Computed values

DFT (LDA) predicts that a neutral Sb interstitial in In7AsSb6 [I-4m2] (28-atom cell) has a computed highest occupied to lowest unoccupied eigenvalue gap of 0.000 eV.
DFT-HSE06 gives FeN2 [Pnnm] a computed energy gap of 0.0 eV.
DFT-PBEsol predicts that MgTeO4 [F-43m, cubic] has a computed energy gap of 2.6 eV.
PBEsol+D3(BJ) predicts that F substituting for C (F_C) (6-fold site) in rhombohedral aluminum carbide (substituted fraction x = 1/21) (remark: doubtful: it includes the strain energy of another functional's geometry) has a substitution energy of -0.9 eV.
DFT-r2SCAN predicts that La2Pd4Ga3Si [C222] has a lattice parameter a of 6.224 Å, a unit-cell parameter b of 6.242 Å and a cell length c of 9.941 Å.
DFT-r2SCAN predicts that the (100) facet of AlAu2Ca2 [C2/c, monoclinic] (19.7 Å thick) has a density of states within about 0.2 eV of the Fermi energy of 0.518 states/eV per atom.
DFT-PBEsol predicts that the (100) facet of Ga5Mn2 [P4/mbm, tetragonal] (13.0 Å thick) has a density of states within about 0.2 eV of the Fermi energy of 0.460 states/eV per atom, a spin polarisation of the electronic states near the Fermi level of -17.91 % and a max. atomic spin moment m_s of 2.800 μB.
PET-MAD-S 1.6 (machine-learned potential) gives the (11-20) surface of Zr2S [P-3m1] (7.0 Å film) a surface energy per unit area of 1.8 J/m2.